{"compound": "CaAuIn2", "space_group": "Cmcm", "system": "(110) surface, 8.4 Å film", "method": "DFT-HSE06", "remark": "doubtful: it includes the strain energy of another functional's geometry", "specific surface energy [J/m2]": 0.89}
{"compound": "Ga3CuIr4(100) surface", "space_group": "#139", "system": "8.5 Å film", "method": "DFT-PBEsol", "specific surface energy [J/m2]": 1.94}
{"compound": "Ge5Si4C", "space_group": "R3m", "system": "(11-20) surface, 5.7 Å film", "method": "DFT-PBEsol", "specific surface energy [J/m2]": 0.78}
{"compound": "PdNi2InSb", "space_group": "P3m1", "system": "(11-20) surface, 4.2 Å film", "method": "HSE12s", "remark": "doubtful: it includes the strain energy of another functional's geometry", "specific surface energy [J/m2]": 1.15}